First-principles data

We ran r2SCAN meta-GGA on 2H-BaCoO$_3$ (P6$_3$/mmc, hexagonal) and found that its spin polarisation of a current along its best direction is 0.0 %, its largest altermagnetic splitting is 0.00 eV, its mean altermagnetic splitting is 0.000 eV and its lead of the best altermagnetic order over the best other is -200.9 meV per magnetic atom.
When LiSr$_2$CoN$_2$ (P4$_2$/mnm, tetragonal) is calculated with r2SCAN meta-GGA, the spin polarisation of a current along its best direction is 0.0 %, the largest altermagnetic splitting is 0.00 eV, the mean altermagnetic splitting is 0.000 eV and the lead of the best altermagnetic order over the best other is -20.1 meV per magnetic atom.
When Lu2FeGa8 (P4/mmm) is calculated with r2SCAN meta-GGA, the spin polarisation of a current along its best direction is 0.0 %, the largest altermagnetic splitting is 0.00 eV and the mean altermagnetic splitting is 0.000 eV.
When BaErFe$_4$O$_7$ (C2, monoclinic) is calculated with r2SCAN+U, the spin polarisation of a current along its best direction is 0.0 %, the largest altermagnetic splitting is 0.00 eV, the mean altermagnetic splitting is 0.000 eV and the lead of the best altermagnetic order over the best other is -125.7 meV per magnetic atom.
When TlCuMnS2 (Cccm) is calculated with r2SCAN meta-GGA, the spin polarisation of a current along its best direction is 0.0 %, the largest altermagnetic splitting is 0.00 eV and the mean altermagnetic splitting is 0.000 eV.
When perovskite RbCuF$_3$ (I4/mcm, tetragonal) is calculated with r2SCAN meta-GGA, the spin polarisation of a current along its best direction is 0.0 %, the largest altermagnetic splitting is 0.00 eV, the mean altermagnetic splitting is 0.000 eV and the lead of the best altermagnetic order over the best other is -19.0 meV per magnetic atom.
When Pr$_2$NiZrO$_6$ (P2$_1$/c, monoclinic) is calculated with r2SCAN+U, the spin polarisation of a current along its best direction is 0.0 %, the largest altermagnetic splitting is 0.00 eV, the mean altermagnetic splitting is 0.000 eV and the lead of the best altermagnetic order over the best other is -3.3 meV per magnetic atom.
We ran r2SCAN meta-GGA on NiTc$_2$O$_8$ (P$\bar{3}$, trigonal) and found that its spin polarisation of a current along its best direction is 0.0 %, its largest altermagnetic splitting is 0.00 eV and its mean altermagnetic splitting is 0.000 eV.
When VClF$_2$ (C2/c, monoclinic) is calculated with r2SCAN+U, the spin polarisation of a current along its best direction is 0.0 %, the largest altermagnetic splitting is 0.00 eV and the mean altermagnetic splitting is 0.000 eV.
When MnCuP (Pnma, orthorhombic) is calculated with r2SCAN meta-GGA, the spin polarisation of a current along its best direction is 0.0 %, the largest altermagnetic splitting is 0.00 eV, the mean altermagnetic splitting is 0.000 eV and the lead of the best altermagnetic order over the best other is -63.2 meV per magnetic atom.
When VF$_3$ (R$\bar{3}$c, rhombohedral) is calculated with r2SCAN+U+rVV10, the spin polarisation of a current along its best direction is 0.0 %, the largest altermagnetic splitting is 0.00 eV, the mean altermagnetic splitting is 0.000 eV and the lead of the best altermagnetic order over the best other is -12.0 meV per magnetic atom.
When clinopyroxene NaGe$_2$VO$_6$ is calculated with r2SCAN+U, the spin polarisation of a current along its best direction is 0.0 %, the largest altermagnetic splitting is 0.00 eV and the mean altermagnetic splitting is 0.000 eV.
We ran r2SCAN+U+rVV10 on TiCl$_3$ (P$\bar{1}$, triclinic) and found that its spin polarisation of a current along its best direction is 0.0 %, its largest altermagnetic splitting is 0.00 eV and its mean altermagnetic splitting is 0.000 eV.
We ran r2SCAN+U on CoSeO4·H2O (C2/c) and found that its spin polarisation of a current along its best direction is 0.0 %, its largest altermagnetic splitting is 0.00 eV, its mean altermagnetic splitting is 0.000 eV and its lead of the best altermagnetic order over the best other is -4.1 meV per magnetic atom.
We ran r2SCAN+U on NiF3 (C2/c) and found that its spin polarisation of a current along its best direction is 0.0 %, its largest altermagnetic splitting is 0.00 eV, its mean altermagnetic splitting is 0.000 eV and its lead of the best altermagnetic order over the best other is -433.3 meV per magnetic atom.
When CoNbO$_4$ (I4$_1$md, tetragonal) is calculated with r2SCAN+U, the spin polarisation of a current along its best direction is 0.0 %, the largest altermagnetic splitting is 0.00 eV and the mean altermagnetic splitting is 0.000 eV.